With CCSD(T)//ωB97X-D3(BJ), we obtain for the gas-phase dissociation InH2(OiPr) → InH2 + OiPr (remark: not checked against measurements) a bond dissociation energy at 0 K of 3.53 eV.

Calculations on the gas-phase dissociation RuCpH(CO)2 → RuCpH(CO) + CO with ωB97M-V//ωB97X-D3(BJ) (remark: not checked against measurements; far from the other functionals) yield a bond dissociation energy at 0 K of 2.30 eV.

With PBE0-D3(BJ)//ωB97X-D3(BJ), we obtain for In(OH2)(g) dissociating to In(g) and H2O(g) (remark: not checked against measurements) a bond dissociation energy at 0 K of 0.13 eV.

With PBE0-D3(BJ)//ωB97X-D3(BJ), we obtain for the unimolecular decomposition of WI2(g) to WI(g) and I(g) (remark: not checked against measurements) a bond dissociation energy at 0 K of 3.19 eV.

With B2GP-PLYP-D3(BJ)//ωB97X-D3(BJ), we obtain for the gas-phase dissociation Co(allyl)(CO) → Co(allyl) + CO (remark: not checked against measurements) a bond dissociation energy at 0 K of 2.09 eV.

Calculations on the gas-phase dissociation BMe(NEtMe) → BMe + NEtMe with CCSD(T)//ωB97X-D3(BJ) (remark: not checked against measurements) yield a bond dissociation energy at 0 K of 4.03 eV.

Calculations on the unimolecular decomposition of YCl2(SH)(g) to YCl(SH)(g) and Cl(g) with r2SCAN-D4//ωB97X-D3(BJ) (remark: not checked against measurements) yield a bond dissociation energy at 0 K of 5.41 eV.

With B2GP-PLYP-D3(BJ)//ωB97X-D3(BJ), we obtain for the gas-phase dissociation B(CF3)Cl2 → B(CF3)Cl + Cl (remark: not checked against measurements) a bond dissociation energy at 0 K of 5.17 eV.